Calculated properties

PBEsol on HSE06 geometries run on low quartz (silica), complex formed by magnesium substituting for silicon and magnesium substituting for silicon, charge -1, spin 1/2, about C1 symmetry, nucleus: Mg with 4 O at 1.84 to 2.20 Å, part of the defect, 4.64 Å from the atom with the most spin (remark: the isotropic part lacks core polarization) finished: ²⁵Mg isotropic hyperfine coupling constant = 0.00 MHz, axial component b of the ²⁵Mg hyperfine tensor (A∥ = A_iso + 2b) = -0.04 MHz
TASK on r2SCAN+rVV10 geometries run on short-circuited W(110)/Pca2_1-Hf₀.₅Zr₀.₅O₂(001)/W(110) heterostructure, 8 cation planes thick, ordered alloy, bcc W strained to fit the film, abrupt single-domain model, polarization counted from cubic fluorite, with Nb in place of the metal of the electrode's first plane at its top interface, at the bottom electrode (remark: the same calculation in r2SCAN+rVV10 missed its lab check; includes any change in the interface's bonding) finished: Φn(P away from electrode) − Φn(P toward electrode) = -0.63 eV
RPBE on rescaled r2SCAN geometries run on AuAl₂ (purple plague) in Fm-3m, cubic, unsupported (110) film with a thickness of 0.21 nm, made, 1-atomic-layer slab, [1-10] transport direction, 300 K (remark: not checked against measurements) finished: ballistic conductance per unit width = 4.43 G₀/nm, ballistic conductance per unit cross-sectional area = 1.59 ×10¹⁵ S/m², Sharvin conductance per unit area relative to the bulk value = 2.28, bulk-normalized conductivity (CRTA, same τ as bulk) = 1.75
G0W0@ωB97X-D3(BJ)//ωB97X-D3(BJ) run on gaseous TaCl4(OiPr), name: tetrachloro(isopropoxo)tantalum (remark: not checked against measurements) finished: binding energy of occupied level 1, counted from the highest, with levels of like energy grouped = 10.8 eV, binding energy of occupied level 2, counted from the highest, with levels of like energy grouped = 11.3 eV, binding energy of occupied level 3, counted from the highest, with levels of like energy grouped = 11.5 eV, binding energy of occupied level 4, counted from the highest, with levels of like energy grouped = 11.8 eV, binding energy of occupied level 5, counted from the highest, with levels of like energy grouped = 12.5 eV, binding energy of occupied level 6, counted from the highest, with levels of like energy grouped = 12.9 eV
HSE06 ΔSCF on r2SCAN+rVV10 geometries run on bare monoclinic ZrO2(-111), O atom (bonded to C, and to Zr of the surface) of intact adsorbed EtCOOH, coverage 0.75 per nm² (remark: its lab check passed, but had no case like this; at best metastable, as a reacted form is lower; a bond of the surface opens) finished: BE(O 1s) relative to E_vac of the surface prior to adsorption (single-line experimental calibration) = 536.13 eV, XPS chemical shift of O 1s from the substrate component = 0.96 eV
DFT (LDA) run on wurtzite-structure GaN with 33.3% of its cation sites occupied by Lu, (0001) epitaxial film, biaxial strain of +2%, alloy modelled by one Ga₃₂Lu₁₆N₄₈ SQS, spatially uniform P reversal passing through hexagonal BN-like layers (remark: not checked against measurements) finished: energy barrier to polarisation reversal, ΔEb = 240.2 meV per formula unit, energy of the switched state referenced to the as-built state, dopants staying on the same sites = 1.3 meV per formula unit, c-axis spontaneous polarization, half the polarization change on switching = 102.3 μC cm⁻²
B3LYP-D4/C-PCM run on second transition-state structure for breaking the In-P bond between In(OH)₂(H₂O) and PH₂ in an InP cluster model through acid hydrolysis by H₃O⁺ in aqueous solution, 4 further explicit waters, etchant at 1 mol/L, hydrolysis; at this point: In-P breaks finished: length of the In–P bond to the leaving group = 3.647 Å, magnitude of the unstable-mode frequency = 54 cm^-1
HSE06 ΔSCF on r2SCAN geometries run on rutile germanium dioxide, complex formed by silicon substituting for germanium and fluorine substituting for oxygen, charge +1, atom: Si with 5 O at 1.70 to 1.77 Å and 1 F at 2.10 Å, part of the defect (remark: such values missed their lab check; the frozen core may make Si's shifts 10 to 20% too large) finished: Si 2p core-level shift with respect to Si_Ge in the 0 charge state = 0.49 eV
PW6B95-D3(BJ)//ωB97X-D3(BJ) run on pre-reaction complex of the gas-phase protolysis ZrF₄ + (CH₃)₃CNH₂ → Zr((CH₃)₃CNH)F₃ + HF, multiplicity: singlet (remark: not checked against measurements) finished: H(298 K) − ΣH(free reactants, 298 K) = -102.2 kJ/mol
LC-ωPBE-D3(BJ)/SMD//B3LYP-D4 with no outer waters run on the aqueous conversion of [Fe(C6H6O7)(H2O)3] (octahedral, quintet, ligand bound by 1 alcohol OH and 2 carboxyl O, protonated at carboxyl O and coordinated alcohol O) to [Fe(C6H6O7)(H2O)2] (trigonal bipyramidal, quintet, ligand bound by 1 alcohol OH and 2 carboxyl O, protonated at carboxyl O and coordinated alcohol O), balanced by liquid water; ligand, in any protonation state: citrate (remark: not checked against measurements) finished: change in standard Gibbs free energy at 25 °C = 12.0 kJ/mol
r2SCAN+rVV10 + spin-orbit coupling run on Ni_Mo–V_S complex in free-standing monolayer 2H-MoS₂ (remark: such values missed their lab check) finished: (+/0) defect level above the top of the valence band = 0.14 eV, (+/0) defect level below the bottom of the conduction band = 1.58 eV, ε(+1/0) vs. vacuum = -5.98 eV, (0/-) defect level above the top of the valence band = 1.34 eV, (0/-) defect level below the bottom of the conduction band = 0.39 eV, ε(0/-1) vs. vacuum = -4.78 eV
DFT-r2SCAN run on Zn on Ga's site with added H near the interface of Al2O3 on cation-terminated In0.5Ga0.5As(001), 3.4 Å into the In0.5Ga0.5As from interface 1, the upper cation-terminated (001) face of In0.5Ga0.5As against Al2O3 (remark: one site in one model; shallow levels aren't counted) finished: stable charge from the valence band maximum to the conduction band minimum of In₀.₅Ga₀.₅As = 0.00 e
PBEsol on r2SCAN geometries run on RuSi in Pm-3m, Li on Ru's site, rich limits set by the pure elements or spontaneous vacancies, ignoring other compounds (remark: not checked against measurements) finished: dissolution energy of Li from bulk Li (Ru-rich) = 1.18 eV, dissolution energy of Li from bulk Li (Si-rich) = 0.26 eV
PBEsol on HSE06 geometries run on amorphous Al2O3 on amorphous InGaZnO4, O vacancy with added S (charge +6; 2.3 Å into the amorphous InGaZnO4 from the interface; nearest its centre are S at 0.0 Å, O at 1.5 Å and O at 1.5 Å) in a stack (remark: atoms' shifts narrowly missed their lab check; one small model of the interface; includes a wider rearrangement of the stack; an unsure alignment; atoms move off their sites; the passivant doesn't stay bonded at the defect) finished: defect-induced initial-state O 1s binding-energy shift for one atom 1.5 Å from the defect center (lower-valued of 2 site types at that distance) = 1.69 eV, initial-state O 1s core-electron binding energy shift (ΔCEBE) induced by the defect on one atom lying 1.5 Å from its centre, the higher in value of 2 classes at that radius = 2.15 eV, initial-state O 1s BE with the defect minus that without it, for one atom 1.6 Å from the defect center = 2.84 eV, defect-induced initial-state O 1s binding-energy shift for one atom 2.7 Å from the defect center (lower-valued of 2 site types at that distance) = 0.75 eV, initial-state O 1s core-electron binding energy shift (ΔCEBE) induced by the defect on one atom lying 2.7 Å from its centre, the higher in value of 2 classes at that radius = 0.92 eV, initial-state Zn 2p BE with the defect minus that without it, for one atom 2.7 Å from the defect center = 1.38 eV
r2SCAN+rVV10//rev-vdW-DF2 run on reaction between adsorbed cyclopentadienyl and an adsorbed oxygen atom on iridium (100) giving cyclo[CCHCHCHCH] and OH (both adsorbed) (remark: not checked against measurements) finished: energy change of the surface reaction, each species adsorbed on its own = 0.50 eV
harmonic transition-state theory on RPBE//rev-vdW-DF2 run on the reaction CH3CH2OH* → CH2CH2OH* + H* on Mo(110) precovered with 4.5 N(CH3)2 per nm², 1.12 nm² cell (remark: the layer rearranges into a higher form than its reference, and a lower one may exist) finished: base-10 logarithm of the per-site reverse rate constant in s⁻¹ at 300 °C and unit coverages = 7.4, log10 γ (reaction probability per gas-phase collision with the surface, no blocking by the layer, 300 °C) = -17.7
rev-vdW-DF2 run on bilayer van der Waals heterostructure of MgBr₂ on SnSe₂ in the antiparallel AbC BaC configuration, atomic planes listed from the bottom, A/B/C for anions, layers strained to share one in-plane unit cell (remark: not checked against measurements; sensitive to the choice of valence shells) finished: stacking energy ΔE_stack relative to the AbC AcB registry = 1.31 meV per unit cell, perpendicular distance between facing atomic planes of neighbouring layers = 3.220 Å
RPBE//rev-vdW-DF2 run on dissociation of adsorbed NH₃ into adsorbed NH₂ and H on AlCl-precovered Al/Co-terminated CoAl(110) (6.6 AlCl/nm²), slab area 0.91 × 10⁻¹⁴ cm² per cell (remark: any barrier to entering the layer is left out) finished: TS energy vs. gas-phase reactant = 0.95 eV
DD-PBE0 on HSE06 geometries run on HfO2 in Pca21, Sr on Hf's site next to Sr on Hf's site, charge -1, spin 1/2, about C1 symmetry, nucleus: O with 1 O at 2.06 Å, 2 Hf at 2.09 to 2.10 Å and 1 Sr at 2.33 Å, with the most spin (remark: the electron may be partly the host's own) finished: isotropic ¹⁷O HFCC = -54.2 MHz, uniaxial hyperfine constant b of the oxygen-17 nucleus (A∥ = a + 2b) = -96.6 MHz, ¹⁷O quadrupole coupling constant = -9.83 MHz, integrated spin magnetization in the atom's Voronoi volume = 0.595 electrons
DFT-r2SCAN run on MgO in Fm-3m, interstitial H, net spin 0 μB at charge +1 and 1 μB at charge 0 (remark: one charge is never the lowest (negative U)) finished: configuration-coordinate difference ΔQ between the q = +1 and q = 0 equilibrium geometries = 2.29 amu^½ Å, maximum atomic displacement between charge states +1 and 0 = 0.86 Å
RPBE at r2SCAN's lattice run on HfZrO₄ (HZO) in Pc, monoclinic, complex formed by interstitial hydrogen and tungsten substituting for hafnium, polar orthorhombic phase, Hf and Zr in alternate (001) planes, charge 0, C1 symmetry, local vibrational mode: the 2nd highest of 3 finished: harmonic vibrational frequency = 1228 cm^-1
rev-vdW-DF2 run on bare tetragonal SrTiO3(001), TiO2-ended, ordered monolayer of the carboxylic acid C5H10O2 (R-COOH → RCOO* + H*, R = butyl, H* on a surface anion), Γ = 3.3 molecules nm⁻², 1/cell (remark: this kind of calculation missed its lab check; such changes were mostly too negative) finished: work function shift ΔΦ on coating (vacuum-level step, excluding band bending) = -0.79 eV
ωB97M-V/C-PCM//B3LYP-D4 run on the aqueous cleavage of the Si-O bond of Si(OH)3-OAs(OH)2 (a cluster model of arsenic-doped oxide) by HF with H3PO4, 3 further explicit waters, etchant at 1 mol/L, its parts already together, associative path (remark: this method missed its lab check; the change with temperature is unreliable) finished: log10 of the reaction rate per bond in 1/s from the Eyring equation at 80 °C with the preassociated etchant complex at 1 M = 3.0, log10 of the reaction rate per bond in 1/s from the Eyring equation at 160 °C with the preassociated etchant complex at 1 M = 2.6
r2SCAN+rVV10 run on otherwise clean InP(111)A-2×2, reaction C2H5* → C2H5(g) (desorption of a radical) at a surface In atom, a neighbouring P bears nothing, 1.80 nm² cell finished: d_In-C of the breaking bond, before rupture = 2.19 Å
HSE06 ΔSCF run on Al₂O₃ film on (0001)-oriented 4H-SiC, Al atom (bonded to 5 O at 1.88 to 2.05 Å; 4.1 Å from the defect's centre; 2.1 Å into the amorphous Al2O3 from the interface at the Si face (0001) of 4H-SiC) at interstitial H (charge +1; 4.0 Å into the amorphous Al2O3 from the interface at the Si face (0001) of 4H-SiC) in a stack (remark: atoms' shifts narrowly missed their lab check; one small model of the interface; the frozen core made Al's shifts 12% off in test molecules) finished: XPS binding-energy shift of Al 2p from the same atom's defect-free value = 0.46 eV
LAK on r2SCAN geometries run on non-crystalline In-Ga oxide of metal composition In:Ga = 1:2, O atom (bonded to 1 In and 3 Ga; 3.97 Å from the defect) at interstitial H (charge +1; as a hydroxyl; nearest metals Ga at 2.3 Å, Ga at 2.4 Å, In at 2.5 Å, Ga at 3.0 Å and In at 3.0 Å) (remark: such values missed their lab check; a learned potential made the glass) finished: NQCC C_Q for ¹⁷O = -1.29 MHz
DD-PBE0 run on O interstitial in an amorphous In-Zn mixed oxide (In:Zn = 1:3 by moles of metal), site where the 0 charge state forms a peroxide anion, one O coordinated to three Zn at 1.98, 2.04 and 2.42 Å, the other to two Zn at 1.98 and 2.04 Å (remark: a learned potential made the glass; not checked against measurements, and a related check on crystals missed; a single hole may be bound too weakly; one site in one model; includes a lasting rearrangement of the glass) finished: effective Hubbard correlation energy U of the defect = -1.06 eV
rev-vdW-DF2 run on the reaction 68/5 Ti5Si3(s) + Ti(C6H6)2(g) → 51/5 Ti5Si4(s) + 6 TiH2(s) + 12 TiC(s) (remark: this method missed its lab check, putting depositions too far uphill) finished: ΔEel for the reaction = -21.65 eV, Gibbs free energy change at 200 °C for gaseous reactants and products each at 1 bar = -20.61 eV, Gibbs free energy change at 300 °C for gaseous reactants and products each at 1 bar = -20.17 eV, Gibbs free energy change at 400 °C for gaseous reactants and products each at 1 bar = -19.71 eV
rev-vdW-DF2//r2SCAN+rVV10 run on amorphous Ta₂O₅ with a surface OH concentration of 4.7 × 10¹⁴ cm⁻², etch step *Ta + *OH + HF(g) + H2O(g) → *Ta-F + H2O(g) + H2O(g) (HF turning OH into H2O, with H2O as the proton's relay), at a site with one Ta that starts bonded to O at 1.88, O at 1.89, O at 1.90, O at 1.91 and O at 2.05 Å, 1.27 nm² cell (remark: not checked against measurements; a better way to the gas may need less; one patch of a glass that a learned potential made; the surface is metastable, as it has a lower form) finished: product desorption energy (total for both gas molecules) = 1.46 eV
HSE06 on r2SCAN+rVV10 geometries run on NaCl-type GaN with 12.5% Mg and 4.17% W substitution on the cation sublattice, fully relaxed, single Ga₄₀Mg₆W₂N₄₈ SQS (remark: the same calculation in r2SCAN+rVV10 missed its lab check) finished: E − Ewz = 681.8 meV per formula unit
transition-state theory on r2SCAN+rVV10 with RPBE's prefactor run on a single Cu adatom at a close-packed step of Ni(100) (remark: this method missed its lab check on barriers) finished: adatom jump rate per path on the terrace at 25 °C = 470 s⁻¹, adatom jump rate per path on the terrace at 100 °C = 44000 s⁻¹, adatom jump rate per path on the terrace at 250 °C = 7.8e+06 s⁻¹, adatom jump rate per path on the terrace at 400 °C = 1.4e+08 s⁻¹
B3LYP-D4/C-PCM with no outer waters run on aqueous [Ca(C2H7O7P2)(H2O)5]⁺, distorted pentagonal bipyramidal, singlet, ligand bound by 2 phosphoryl O, protonated at alcohol O and phosphoryl O ×3; ligand, in any protonation state: 1-hydroxyethane-1,1-diphosphonate finished: minimum Ca–O_phosphoryl distance = 2.365 Å, longest Ca–O(phosphoryl) bond length = 2.382 Å, r_min(Ca–O_water) = 2.409 Å, greatest calcium–oxygen bond length to an aqua ligand = 2.459 Å